{"formula": "Ba3U2PuO9", "sg": "C2/m", "xc": "r²SCAN+U", "μ_0M_s [T]": 0.36}
{"formula": "Sr3AsP2", "sg": "P-62m, hexagonal", "xc": "r²SCAN+rVV10", "electron DOS mass m_de [mₑ]": 0.50, "effective density of states in the conduction band at room temperature [cm⁻³]": 8.7e+18, "energy separation between the two lowest conduction bands [eV]": 0.14, "hole mass [mₑ]": 0.66, "hole density-of-states effective mass [mₑ]": 1.0, "effective density of states in the valence band at room temperature [cm⁻³]": 2.7e+19}
{"formula": "Ca3Au5", "sg": "P-62m, hexagonal", "xc": "DFT (r2SCAN)", "hyperbolic spectral bandwidth Δ(ħω) [eV]": 0.00, "average interband ε₂ between 800 and 2500 nm": 24}
{"formula": "Cs2TcICl5", "sg": "I4mm", "xc": "r²SCAN + SOC", "magnetocrystalline anisotropy coefficient [MJ/m³]": -0.62, "E_MAE [meV per magnetic atom]": -1.1}